| Compound | Space group | System | Theory | K_0 [GPa] |
|---|---|---|---|---|
| Er3Cu4Sn4 intermetallic | Immm | - | DFT (PBE) | 84 |
| LaRuCuP2 | P4/nmm | no spin | r2SCAN meta-GGA | 109 |
| sodium hexafluorozirconate (Na2ZrF6) | P-62m | - | r2SCAN meta-GGA | 70 |
| marcasite-type OsAs2 | - | - | DFT (PBE) | 165 |
| magnesium titanium niobium nitride (Mg2Ti2NbN5) | I41/a | NM calculation | r2SCAN meta-GGA | 244 |
| BaB2Se4 | I4/m | - | r2SCAN meta-GGA | 27 |
| zirconium niobium silicide (ZrNb2Si6) | C222 | - | DFT (PBE) | 159 |
| potassium nickel oxide (K2NiO2) | Immm | - | r2SCAN+rVV10 | 73 |
| cubic nickel diphosphide | Pa-3 | - | r2SCAN meta-GGA | 157 |
| sodium manganese aluminum telluride (NaMn2AlTe4) | I-42m | - | r2SCAN+rVV10 | 36 |
| NbPt3 intermetallic | P63/mmc | - | DFT (PBE) | 251 |
| cerium thorium nitride (CeThN2) | I41/amd | NM calculation | r2SCAN meta-GGA | 170 |
| CaAu2Al2 | P4/nmm | - | r2SCAN meta-GGA | 90 |
| FeNi3Al2 | P-3m1 | - | r2SCAN meta-GGA | 180 |
| MnHAsO4 | P21/m | - | r2SCAN+U | 145 |
| sodium hydroxide (NaOH) | I41md | - | r2SCAN meta-GGA | 45 |
| PaPS | Cmmm | NM calculation | r2SCAN+rVV10 | 120 |
| SmZn3 intermetallic | R-3m | - | DFT (PBE) | 68 |
| Li3SbO4 | C2/c | - | r2SCAN meta-GGA | 97 |
| barium strontium tungsten oxide (Ba2SrWO6) | P21/c | - | r2SCAN meta-GGA | 113 |
| MnSiB | Cmcm | - | r2SCAN meta-GGA | 174 |
| hafnium molybdenum silicide (HfMo5Si4) | Amm2 | - | DFT (PBE) | 208 |
| Ag2AuIn6 intermetallic | I4/mmm | - | r2SCAN meta-GGA | 59 |
| Hf2Co intermetallic | I4/mcm | - | DFT (PBE) | 134 |